DFT results

We ran r²SCAN on orthorhombic potassium gold sulfide (KAuS2) in Pbam, No. 55 and found that its magnetic moment is 0.0 μB/atom.

We ran r²SCAN on tetragonal Fe-Rh-Pt-Cu compound Fe2RhPt4Cu in P4mm, No. 99 and found that its magnetic moment is 1.1 μB/atom.

We ran r²SCAN on rhombohedral nickel beryllium silicide (Ni6Be3Si2) in R-3m, No. 166 and found that its magnetic moment is 0.0 μB/atom.

When Sc7Ti3Ge2Si8 in Pm is calculated with PBE, the magnetic moment is 0.0 μB/atom.

When monoclinic potassium vanadium oxide (KV2O4) in C2/m, No. 12 is calculated with r²SCAN (remark: the magnetic order is undecided), the magnetic moment is 0.4 μB/atom.

We ran r²SCAN on rhombohedral TeSeO6 in R-3, No. 148 and found that its magnetic moment is 0.0 μB/atom.

We ran r²SCAN on CeRhZn in Pnma (remark: the magnetic order is undecided) and found that its magnetic moment is 0.3 μB/atom.

When tetragonal scandium gold silicide (ScAu2Si2) in I4/mmm, No. 139 is calculated with r²SCAN, the magnetic moment is 0.0 μB/atom.

When orthorhombic Ti-Co-Al compound TiCoAl2 in Cmcm, No. 63 is calculated with r²SCAN, the magnetic moment is 0.0 μB/atom.

We ran r²SCAN on cubic Ti-V-Al compound Ti2VAl in Fm-3m, No. 225 and found that its magnetic moment is 0.4 μB/atom.

We ran HSE06 on wurtzite AlN and found that its magnetic moment is 0.0 μB/atom.

When monoclinic manganese iron oxide (Mn2Fe6O11) in C2/m, No. 12 is calculated with r2SCAN+rVV10, the magnetic moment is 0.0 μB/atom.

When tetragonal InPb2Br3Cl2 in I4cm, No. 108 is calculated with r2SCAN+rVV10, the magnetic moment is 0.0 μB/atom.

When tetragonal ThBi2O4F2 in I4_1/amd, No. 141 is calculated with r2SCAN+rVV10, the magnetic moment is 0.0 μB/atom.

When rhombohedral rubidium lanthanum bromide (Rb3LaBr6) in R-3c, No. 167 is calculated with r²SCAN, the magnetic moment is 0.0 μB/atom.

When hexagonal thorium boride (ThB2) in P6/mmm, No. 191 is calculated with r²SCAN, the magnetic moment is 0.0 μB/atom.